DFT results

transition-state theory with Eckart tunneling on ωB97M-V//ωB97X-D3(BJ) predicts that InF₃ + BH₃ → InHF₂ + BH₂F (gas-phase ligand exchange) (remark: not checked against measurements; in ωB97M-V at 300 °C it's limited by collisions, so only an upper bound; overstated, as the saddle lies below the reactants) has a log10 of the reaction probability per collision (100 °C, high-pressure limit) of 0.0, a log10 of the reaction probability per collision (200 °C, high-pressure limit) of 0.0, a log10 of the reaction probability per collision (300 °C, high-pressure limit) of 0.0 and a log10 of the reaction probability per collision (400 °C, high-pressure limit) of 0.0.
RPBE on rescaled rev-vdW-DF2 geometries gives Cu substituting for one Co atom at a depth of 0.1 Å in Co/Si-terminated CoSi(100) (remark: the same calculation in rev-vdW-DF2 missed its lab check on pure metals) a segregation energy (from the like site 4.3 Å deep, negative if this site is favored) of -0.89 eV.
harmonic transition-state theory on r2SCAN+rVV10//rev-vdW-DF2 gives the reaction AlI* → Al* + I* on Al/Ni-terminated NiAl(110) precovered with 3.2 I per nm² (0.94 nm² surface supercell) (remark: the same calculation in rev-vdW-DF2 missed its lab check on clean surfaces' barriers; the barrier may be too high, as the path starts above the reactants' lowest state; any barrier to entering the layer is left out; an earlier saddle may be higher) a log10 of the reaction probability per collision from the gas (300 °C, if the layer doesn't block it) of 0.0.
r2SCAN + a Boltzmann size-effect model predicts that LuNi₂Si₂ (space group I4/mmm) (single-crystalline, (001) top surface, I ∥ [100], specularity parameter p = 0 at all surfaces) (remark: not checked against measurements; its bulk resistivity comes from a calculation that missed its lab check) has a thin-film resistivity at 295 K (5 nm thick) of 32.3 μΩ cm, a thin-film resistivity at 295 K (10 nm thick) of 26.8 μΩ cm and a thin-film resistivity at 295 K (20 nm thick) of 23.7 μΩ cm.
r2SCAN + T-matrix and Boltzmann transport gives Ti on Ge's site in diamond-cubic Ge (space group Fd-3m) (neutral, 1e20 defects/cm³) (remark: this method missed its lab check) a mean phonon-defect scattering rate from the force-constant change alone (0.5 THz) of 0.11 ns⁻¹, a mean phonon-defect scattering rate from the force-constant change alone (1 THz) of 2.1 ns⁻¹, a mean phonon-defect scattering rate from the force-constant change alone (1.5 THz) of 21 ns⁻¹, a mean phonon-defect scattering rate from the force-constant change alone (2 THz) of 140 ns⁻¹, a mean phonon-defect scattering rate from the force-constant change alone (3 THz) of 68 ns⁻¹ and a mean phonon-defect scattering rate from the force-constant change alone (4 THz) of 11 ns⁻¹.
HSE06 on r2SCAN geometries gives an In atom (bonded to 5 O at 2.05 to 2.32 Å) in amorphous indium gallium zinc oxide with an atomic ratio of In:Ga:Zn = 1:1:2 (defect-free, melt-quenched sample 6) (remark: such values missed their lab check, which had only other elements; a learned potential made the glass) a quadrupole coupling C_Q of ¹¹⁵In of 331 MHz.
DFT (r2SCAN) gives niobium diboride (space group P6/mmm) a lattice constant a of 3.102 Å and a lattice constant c of 3.324 Å. In the lab, it shows a = 3.086 Å (hexagonal).
r2SCAN+rVV10 predicts that Pca2₁ Hf₀.₅Zr₀.₅O₂ (ε_biax = -2%, (011) film, one Hf₁₆Zr₁₆O₆₄ SQS, monodomain, axes: 1 long, 3 along P (P = 0 in fluorite)) (remark: not checked against measurements) has an elastic constant C44 of 93 GPa, an elastic constant C55 of 104 GPa and an elastic constant C66 of 146 GPa.